DFT results

Ag$_{2}$Zn$_{6}$Al (space group C2/c, monoclinic) by r²SCAN => resistivity times mean free path along worst axis 20.0 ×10⁻¹⁶ Ω m²
Y$_{2}$NiPt$_{3}$Si$_{4}$ (space group P$\bar{4}$m2, tetragonal) by r²SCAN => resistivity times mean free path along worst axis 20.5 ×10⁻¹⁶ Ω m²
Mg$_{5}$Au$_{3}$Zn (space group P6$_{3}$/mcm, hexagonal) by r²SCAN => resistivity times mean free path along worst axis 13.7 ×10⁻¹⁶ Ω m²
Fr$_{2}$TaPo$_{3}$O$_{12}$ (space group R$\bar{3}$m, rhombohedral) by r²SCAN => resistivity times mean free path along worst axis 74.3 ×10⁻¹⁶ Ω m²
HfPt$_{2}$Au (space group P4/mmm, tetragonal) by r²SCAN => resistivity times mean free path along worst axis 29.6 ×10⁻¹⁶ Ω m²
CaY$_{2}$SnN (space group P4/mmm, tetragonal) by r²SCAN => resistivity times mean free path along worst axis 23.4 ×10⁻¹⁶ Ω m²
MnPt$_{2}$Zn$_{2}$ (space group Cmmm, orthorhombic) by r²SCAN => resistivity times mean free path along worst axis 37.5 ×10⁻¹⁶ Ω m²
Hf$_{3}$ZrRh$_{2}$ (space group P4/mmm, tetragonal) by r²SCAN => resistivity times mean free path along worst axis 23.5 ×10⁻¹⁶ Ω m²
Sr$_{3}$CaMn$_{2}$FeO$_{10}$ (space group I4mm, tetragonal) by r2SCAN+U => resistivity times mean free path along worst axis 716 ×10⁻¹⁶ Ω m², spin polarisation of current 100 %
Sc$_{5}$Ga$_{2}$ (space group Ibam, orthorhombic) by r²SCAN => resistivity times mean free path along worst axis 33.5 ×10⁻¹⁶ Ω m², spin polarisation of current -2 %
TiCo$_{4}$Ga$_{5}$ (space group P4/mmm, tetragonal) by r²SCAN => resistivity times mean free path along worst axis 19.5 ×10⁻¹⁶ Ω m²
Y2Mg3Ag4 (space group P-3m1) by r²SCAN => resistivity times mean free path along worst axis 14.0 ×10⁻¹⁶ Ω m²
HfTiSi2 (space group P21/m) by r²SCAN => resistivity times mean free path along worst axis 34.7 ×10⁻¹⁶ Ω m²
Ti$_{5}$In (space group Cmmm, orthorhombic) by r²SCAN => resistivity times mean free path along worst axis 39.8 ×10⁻¹⁶ Ω m²
Tb2Ni3Si5 (space group Ibam) by r²SCAN => resistivity times mean free path along worst axis 38.2 ×10⁻¹⁶ Ω m²
Sc$_{12}$TiAl$_{3}$ (space group P4/mmm, tetragonal) by r²SCAN => resistivity times mean free path along worst axis 49.9 ×10⁻¹⁶ Ω m², spin polarisation of current 39 %
BaAg$_{2}$P$_{4}$ (space group Fddd, orthorhombic) by r²SCAN => resistivity times mean free path along worst axis 135 ×10⁻¹⁶ Ω m²
Nb$_{3}$Rh$_{3}$Pd$_{2}$ (space group Pmmm, orthorhombic) by r²SCAN => resistivity times mean free path along worst axis 17.3 ×10⁻¹⁶ Ω m²
PdTi4S8 (space group R-3m) by r²SCAN => resistivity times mean free path along worst axis 68.5 ×10⁻¹⁶ Ω m²
Y$_{4}$CuAg$_{2}$Al (space group R$\bar{3}$m, rhombohedral) by r²SCAN => resistivity times mean free path along worst axis 17.1 ×10⁻¹⁶ Ω m²
ScTaC (space group Pmmn, orthorhombic) by r²SCAN => resistivity times mean free path along worst axis 79.3 ×10⁻¹⁶ Ω m²
TiPdZn (space group I4mm, tetragonal) by r²SCAN => resistivity times mean free path along worst axis 38.1 ×10⁻¹⁶ Ω m²
Nd$_{2}$Cu$_{2}$Cd (space group P4/mbm, tetragonal) by r²SCAN => resistivity times mean free path along worst axis 14.1 ×10⁻¹⁶ Ω m²
Co$_{2}$Ni$_{2}$Pt$_{7}$ (space group P$\bar{1}$, triclinic) by r²SCAN => resistivity times mean free path along worst axis 13.2 ×10⁻¹⁶ Ω m², spin polarisation of current 36 %